| Formula | Space group | Case | Method | Remark | Shortest interatomic distance d(Cu–Cu) at the highest stress for pairs that were neighbours before straining [angstrom] | Maximum Cu-Cu distance at maximum stress among pairs that are neighbors at zero strain [angstrom] |
|---|---|---|---|---|---|---|
| Cu | #225 | uniaxial tension along [100] superimposed on a constant hydrostatic pressure of 4 GPa, other stress components relaxed, stress and strain relative to the hydrostatic state | r²SCAN | past the first instability in r2SCAN | 2.34 | 2.95 |